Calculated properties

Task: estimate the HSE result for CuZn3Ga(100) surface (Cmcm, No. 63) (4.3 Å film).
Answer: density of states within about 0.2 eV of the Fermi level 0.336 states/eV per atom

Q: What does HSEsol give for Bi3S4 (R-3m, No. 166)?
A: The density of states within about 0.2 eV of the Fermi level is 0.293 states/eV per atom.

Task: estimate the GGA-PBEsol result for the (10-10) surface of Mn2Fe3Al4 (P-3m1) (3.5 Å film).
Answer: density of states within about 0.2 eV of the Fermi level 0.967 states/eV per atom, spin polarisation near the Fermi level -23.04 % and largest spin moment on one atom 3.402 μB

Task: estimate the GGA-PBEsol result for BaCu2Si (P63/mmc, No. 194).
Answer: density of states within about 0.2 eV of the Fermi level 0.394 states/eV per atom

Task: estimate the HSE result for the (110) surface of Ti2NbCN2 (I4/mmm) (8.6 Å film).
Answer: density of states within about 0.2 eV of the Fermi level 0.318 states/eV per atom

Q: What does vdW-DF3-opt2 give for a (001) surface slab of La4GeSb (about 9 Å thick (on the ordered crystal's own axes), with Bi for the outermost Sb)?
A: The density of states within about 0.2 eV of the Fermi level is 1.438 states/eV per atom.

Task: estimate the r²SCAN result for Mg5Pt2(001) surface (C2/c, No. 15) (11.2 Å film).
Answer: density of states within about 0.2 eV of the Fermi level 0.381 states/eV per atom

Task: estimate the r²SCAN result for Ag7Al3(001) surface (P-1, No. 2) (14.0 Å film).
Answer: density of states within about 0.2 eV of the Fermi level 0.329 states/eV per atom

Q: What does HSE give for CaLa2Ag6 (P6/mmm, No. 191)?
A: The density of states within about 0.2 eV of the Fermi level is 0.624 states/eV per atom.

Task: estimate the HSEsol result for Sc3PtGa5(10-10) surface (P-62m, No. 189) (22.9 Å film).
Answer: density of states within about 0.2 eV of the Fermi level 0.264 states/eV per atom

Q: What does SCAN+rVV10 give for ZrNiCuSi2(100) surface (I-4m2, No. 119) (7.4 Å film)?
A: The density of states within about 0.2 eV of the Fermi level is 0.582 states/eV per atom.

Task: estimate the r²SCAN+SOC result for BaAuGe(11-20) surface (P-6m2, No. 187) (11.1 Å film).
Answer: density of states within about 0.2 eV of the Fermi level 0.743 states/eV per atom

Task: estimate the AM05 result for Au6Ag5In(001) surface (Immm, No. 71) (18.2 Å film).
Answer: density of states within about 0.2 eV of the Fermi level 0.289 states/eV per atom

Q: What does GGA-PBEsol give for Ta3WMo(010) surface (C2/m, No. 12) (6.8 Å film)?
A: The density of states within about 0.2 eV of the Fermi level is 0.967 states/eV per atom.

Q: What does GGA-PBEsol give for SrMg2Ag2Sn2(10-10) surface (R-3m, No. 166) (4.1 Å film) (remark: doubtful)?
A: The density of states within about 0.2 eV of the Fermi level is 0.426 states/eV per atom.

Q: What does vdW-DF2 give for a two-dimensional crystal of CuZnBi (Cmcm, No. 63) (1 layer)?
A: The density of states within about 0.2 eV of the Fermi level is 0.297 states/eV per atom.

Task: estimate the DFT-LDA result for SrFeO2Cl (C2/m, No. 12) (remark: not the ground state).
Answer: density of states within about 0.2 eV of the Fermi level 0.548 states/eV per atom, spin polarisation near the Fermi level -31.42 % and largest spin moment on one atom 3.603 μB

Task: estimate the HSE result for SrAg5Se4(100) surface (Immm, No. 71) (4.2 Å film).
Answer: density of states within about 0.2 eV of the Fermi level 0.395 states/eV per atom

Task: estimate the OFR2 result for a (100) surface slab of Fe2Pd8Ag (about 13 Å thick (on the ordered crystal's own axes), with Ru for the outermost Fe).
Answer: density of states within about 0.2 eV of the Fermi level 1.117 states/eV per atom, spin polarisation near the Fermi level -12.95 % and largest spin moment on one atom 3.283 μB

Task: estimate the GAM result for Sc4SiTe3 (I4/mmm, No. 139).
Answer: density of states within about 0.2 eV of the Fermi level 0.476 states/eV per atom

Q: What does GGA-PBEsol give for Zr2TaC2N (P3m1, No. 156)?
A: The density of states within about 0.2 eV of the Fermi level is 0.301 states/eV per atom, the shear modulus (Hill average) is 182.6 GPa, the Young's modulus (Hill average) is 447.9 GPa, the elastic constant C11 is 507.1 GPa, the elastic constant C12 is 142.0 GPa and the elastic constant C13 is 170.8 GPa.

Task: estimate the HSE result for the (100) surface of Zr2Si (I4/mmm) (3.9 Å film).
Answer: density of states within about 0.2 eV of the Fermi level 0.915 states/eV per atom

Q: What does r²SCAN give for the (110) surface of TaNb2Mo3 (P4/mmm) (6.8 Å film)?
A: The density of states within about 0.2 eV of the Fermi level is 1.084 states/eV per atom.

Task: estimate the PBEsol+SOC result for VSnS2Se2 (P2/m).
Answer: density of states within about 0.2 eV of the Fermi level 0.574 states/eV per atom, largest spin moment on one atom 0.849 μB and largest orbital moment on one atom, in size 0.026 μB

Q: What does r²SCAN give for the (10-10) surface of Sc3Zn4Si2 (P-62m) (16.7 Å film)?
A: The density of states within about 0.2 eV of the Fermi level is 0.342 states/eV per atom.

Q: What does GGA-PBEsol give for a (100) surface slab of LaPdGe2Si (about 11 Å thick (on the ordered crystal's own axes))?
A: The density of states within about 0.2 eV of the Fermi level is 0.412 states/eV per atom.

Task: estimate the GGA-PBEsol result for the (110) surface of Y4Au5In (P4/mmm) (7.5 Å film) (remark: doubtful).
Answer: density of states within about 0.2 eV of the Fermi level 0.675 states/eV per atom

Q: What does rMS-RPBEl give for a (110) surface slab of In2Te (about 12 Å thick)?
A: The density of states within about 0.2 eV of the Fermi level is 0.343 states/eV per atom.

Q: What does vdW-DF3-opt2 give for Zr2CoSi2(010) surface (C2/m, No. 12) (7.7 Å film)?
A: The density of states within about 0.2 eV of the Fermi level is 0.974 states/eV per atom.

Task: estimate the GGA-PBEsol result for Cu7Zn2Ga2(010) surface (Imm2, No. 44) (16.2 Å film).
Answer: density of states within about 0.2 eV of the Fermi level 0.291 states/eV per atom

Q: What does MGGAC give for Zr2Co2Sn (P4/mbm, No. 127)?
A: The density of states within about 0.2 eV of the Fermi level is 0.733 states/eV per atom.

Q: What does r²SCAN give for the (101) surface of V5Pt4Ni (P4/mmm) (10.5 Å film)?
A: The density of states within about 0.2 eV of the Fermi level is 1.108 states/eV per atom.